N dangling bond (back-bonded to two Si) near the SiO2/Si3N4 interface, in the amorphous Si3N4, 4.4 Å away from interface 1
functional: r2SCAN meta-GGA
remark: one site in one model; shallow levels aren't counted
preferred charge state for a Fermi level at the valence band top of amorphous Si3N4: 0.00 e
defect charge state with the Fermi level at the conduction band edge of amorphous Si3N4: -1 e